When a Sc2MnRh3(100) slab [Cmmm] (film thickness 4.4 Å) is calculated with GGA-PBEsol, the total magnetic moment per atom is 0.73 μB per atom.
When a MoMnFeAl(110) slab [F-43m] (film thickness 4.1 Å) is calculated with rMS-RPBEl (remark: doubtful), the total magnetic moment per atom is 0.98 μB per atom.
When U3Fe2PtGa3 [P-6] is calculated with r²SCAN (remark: doubtful: the cell isn't fully relaxed), the total magnetic moment per atom is 0.40 μB per atom.
We ran r²SCAN on CoAl [P3m1] and found that its total magnetic moment per atom is 0.68 μB per atom.
When a (10-10)-oriented film of Ca3MnGa3Ge2 (thickness t ≈ 12 Å (ordered-cell indices), Y substitution at the outermost Ca sites) is calculated with GGA-PBEsol, the total magnetic moment per atom is 0.38 μB per atom.
When a PtNi2Cu3(11-20) slab [P3m1] (film thickness 6.5 Å) is calculated with HISS, the total magnetic moment per atom is 0.37 μB per atom.
When a MnFe4Ni(010) slab [Amm2] (film thickness 4.2 Å) is calculated with HSE06, the total magnetic moment per atom is 2.83 μB per atom.
We ran r²SCAN on NdCuGa3 [I4mm] and found that its total magnetic moment per atom is 0.65 μB per atom.
We ran GGA-PBEsol on a Rh4Ni(001) slab [Immm] (film thickness 6.6 Å) (remark: doubtful) and found that its total magnetic moment per atom is 0.26 μB per atom.
We ran HSE12s on BaIrPdO6 [P312] and found that its total magnetic moment per atom is 0.33 μB per atom.
We ran r²SCAN+rVV10 on Cr3CoTe8 [C2/m] and found that its total magnetic moment per atom is 0.66 μB per atom.
When TiNbAu8 [P4/m] is calculated with HSE06, the total magnetic moment per atom is 0.14 μB per atom.